Formula & Symmetry & System & Theory & Result & lab value \\
\hline
rhombohedral YOF & R-3m & - & r²SCAN+rVV10 & density 5.28 g/cm³; energy above competing phases -31 meV/atom; cohesive energy 6.96 eV/atom & density = 5.23 g/cm³ (rhombohedral, powder, X-ray density, X-ray diffraction) \\
ScCo3C & Cmcm & - & r²SCAN & density 6.30 g/cm³; energy above competing phases 148 meV/atom; cohesive energy 5.27 eV/atom; states at Fermi level 0.40 per eV per atom & - \\
Sr2AuNbO6 & P21/c & - & r²SCAN & density 6.86 g/cm³; cohesive energy 5.38 eV/atom; states at Fermi level 0.172 per eV per atom & - \\
Na2PdTe & Fm-3m & non-spin-polarized & r²SCAN+rVV10 & density 5.35 g/cm³; cohesive energy 2.71 eV/atom; states at Fermi level 0.28 per eV per atom & - \\
Gd4PdTe4 & R3m & - & r²SCAN & density 8.05 g/cm³; energy above competing phases 109 meV/atom; cohesive energy 4.64 eV/atom; states at Fermi level 0.48 per eV per atom & - \\
KMn4AsS3 & Cmcm & - & r²SCAN & density 3.11 g/cm³; energy above competing phases 41 meV/atom; cohesive energy 3.82 eV/atom & - \\
B-Nb2O5 & C2/c & - & PBE & density 5.06 g/cm³; energy above competing phases 22 meV/atom; cohesive energy 6.87 eV/atom & density = 5.29 g/cm³ (B, X-ray); Nb2O5 (phase not stated): cohesive energy = 6.79 eV per atom \\
BaI2 & P-3m1 & - & r²SCAN & density 3.95 g/cm³; cohesive energy 3.54 eV/atom & BaI2 (C23, Pnma): density = 5.15 g/cm³; BaI2 (Pnma): cohesive energy = 3.426 eV per atom \\
ZnMn2F6 & C2/m & - & PBE & density 4.08 g/cm³; energy above competing phases 5 meV/atom; cohesive energy 4.08 eV/atom & - \\
Eu2ScO3Cl & P4/nmm & - & PBE & density 6.10 g/cm³; cohesive energy 5.66 eV/atom & - \\
LuCl3 & Immm & - & PBE & density 3.55 g/cm³; energy above competing phases 40 meV/atom; cohesive energy 4.36 eV/atom & LuCl3 (C2/m): density = 3.98 g/cm³ \\
AuVS2 & P63/mmc & - & PBE & density 7.61 g/cm³; energy above competing phases -47 meV/atom; cohesive energy 4.36 eV/atom; states at Fermi level 0.08 per eV per atom & - \\
Lu2OsCl2 & R-3m & - & r²SCAN+rVV10 & density 9.24 g/cm³; energy above competing phases 267 meV/atom; cohesive energy 5.42 eV/atom; states at Fermi level 0.34 per eV per atom & - \\
Hf3Ta2N3 & I4/mmm & - & PBE & density 14.33 g/cm³; energy above competing phases 3 meV/atom; cohesive energy 7.66 eV/atom; states at Fermi level 0.39 per eV per atom & - \\
iron orthotantalate & P2/c & - & r²SCAN & density 7.65 g/cm³; energy above competing phases 2 meV/atom; cohesive energy 6.50 eV/atom & - \\
YPdAs & P-62m & - & PBE & density 7.66 g/cm³; energy above competing phases 9 meV/atom; cohesive energy 4.82 eV/atom; states at Fermi level 0.12 per eV per atom & - \\
KCaP & P63/mmc & - & r²SCAN & density 2.42 g/cm³; energy above competing phases 114 meV/atom; cohesive energy 2.96 eV/atom & - \\
tetragonal tungstia & P4/nmm & - & r²SCAN & density 6.90 g/cm³; energy above competing phases 10 meV/atom; cohesive energy 6.43 eV/atom & WO3 (P21/c): density = 7.16 g/cm³, cohesive energy = 6.3217 eV per atom (enthalpy of atomisation at 298.15 K) \\
KCuF4 & Cmcm & - & r²SCAN & density 3.44 g/cm³; energy above competing phases -17 meV/atom; cohesive energy 3.58 eV/atom & - \\
SbBO3 & P-1 & non-spin-polarized & r²SCAN & density 4.21 g/cm³; cohesive energy 5.40 eV/atom & - \\
SrCu & P63/mmc & - & r²SCAN & density 4.02 g/cm³; energy above competing phases -29 meV/atom; cohesive energy 2.92 eV/atom; states at Fermi level 0.51 per eV per atom & - \\
V2OsC & P63/mmc & - & r²SCAN & density 11.12 g/cm³; energy above competing phases 20 meV/atom; cohesive energy 6.74 eV/atom; states at Fermi level 0.55 per eV per atom & - \\
K2TlSb & Fm-3m & - & r²SCAN+rVV10 & density 4.91 g/cm³; energy above competing phases 120 meV/atom; cohesive energy 2.10 eV/atom & - \\
magnesium fluorotitanate & R-3 & - & r²SCAN & density 2.93 g/cm³; energy above competing phases -63 meV/atom; cohesive energy 5.22 eV/atom & - \\